Computed values

[LAK on r2SCAN geometries] Ga-Zn-O in the amorphous phase (Ga:Zn at. ratio 2:1), O atom (bonded to 2 Ga and 1 Zn; 2.79 Å from the defect) at interstitial H (charge -1; as a hydroxyl; nearest metals Ga at 2.5 Å, Ga at 2.5 Å, Ga at 2.6 Å, Ga at 3.0 Å and Ga at 3.1 Å) (remark: such values missed their lab check; a learned potential made the glass; metals trap two of the electrons; includes a lasting rearrangement of the glass): oxygen-17 quadrupolar coupling C_Q = 5.17 MHz
[RPBE] substitutional Sc at the Σ5(310)[001] symmetric tilt grain boundary in fcc Cu, one scandium atom for every 0.20 nm² of grain boundary, elongated normal to it at 0 K with transverse dimensions constrained, 40-site bicrystal of least width 3.6 Å, boundaries separated by 12 Å, strain based on the clean bicrystal's length, positive values tensile: tensile stress at 0% strain = -2.5 GPa, tensile stress at 3% strain = 1.7 GPa, tensile stress at 6% strain = 5.3 GPa, tensile stress at 9% strain = 8.4 GPa, tensile stress at 12% strain = 11.0 GPa, tensile stress at 15% strain = 12.8 GPa
[harmonic transition-state theory on r2SCAN+rVV10//rev-vdW-DF2] adsorbed CH3CCHC → adsorbed CH2CCHC + adsorbed H on θ-CuAl2(101) with Al/Cu termination (remark: the same calculation in rev-vdW-DF2 missed its lab check on barriers): log10 k_fwd (s⁻¹) at 200 °C = -0.5, log10 k_fwd (s⁻¹) at 300 °C = 1.8, log10 k_fwd (s⁻¹) at 400 °C = 3.4, lg(k_rev/s⁻¹) at 300 °C, site-normalised, unit coverages = 5.6
[r²SCAN] B substituting for Si at the tetragonal MoSi2(110)/N-terminated TiN(111) coincidence interface, A = 0.71 nm² per solute, coincidence lattice of 4:9 surface meshes, azimuthal rotation 0.1°, TiN strained by 0.9% and 0.6% (remark: not checked against measurements; an idealized interface, with no sites tried inside the TiN; the fracture surfaces are metastable): E_seg at the TiN fracture surface vs. a bulk MoSi2 substitutional site (negative = bound) = -2.11 eV
[rev-vdW-DF2 on r2SCAN+rVV10 geometries] a-LaAlO3, reaction Al-O + H2 → Al-H + H-O of one molecule with one Al-O bond, one typical bond, r(Al–O) = 1.76 Å, CN(attacked Al) = 4 O, CN(leaving O) = 2 Al + 1 La, θ at O = 113°, 125° relative to the bond (remark: the same calculation in r2SCAN+rVV10 missed its lab check on reaction energies; a learned potential made the glass; other bonds change too; the search is unsure in glasses with a metal; the attacked bond doesn't fully break): ΔE_r with respect to the isolated gas molecule and the empty glass host (exothermic if < 0) = 1.65 eV
[r2SCAN with semicore states] amorphous In-Ga-Zn oxide (In:Ga:Zn = 10:1:1), Zn atom (bonded to 4 O at 1.86 to 2.18 Å), defect-free, quenched sample 7 (remark: such values missed their lab check; a learned potential made the glass): nuclear quadrupole coupling constant C_Q of ⁶⁷Zn = 51.0 MHz
[optB88-vdW//rev-vdW-DF2] surface reaction CHCCH2O_ads → CHCCHO_ads + H_ads on single-crystal Co(0001) (remark: the same calculation in rev-vdW-DF2 missed its lab check): forward barrier E_a,fwd, referenced to the adsorbed reactant = 0.67 eV
[PBE0-D3(BJ)/SMD//B3LYP-D4] combined attack of HF and H3O⁺ on an InCl2(H2O)-OIn(OH)2(H2O) cluster representing In2O3 with In–O bond rupture in aqueous medium, 3 additional explicit water molecules, 1 M preassociated etchant, incoming ligand binds to the metal first (remark: this method missed its lab check; the metal has fewer neighbors than in many solids, so may react far more easily than its film; the metal may hold too few waters; ωB97M-V's barriers on metals are below measured ones; forms with a further bridge, which can be much lower, were left out): Gibbs free energy barrier at 25 °C (largest rise from the reactants or any preceding minimum) = 36.8 kJ/mol, log10 of the reaction rate per bond in 1/s from the Eyring equation at 25 °C with the preassociated etchant complex at 1 M = 6.3